Computed values

1. acac(ads) + H$_2$O(ads) → Hacac(ads) + OH(ads) on Rh(211), Hacac: acetylacetone (enol), acac: acetylacetonate: optB88-vdW//rev-vdW-DF2 (remark: not checked against measurements) reaction energy at infinite separation of the adsorbed species -0.21 eV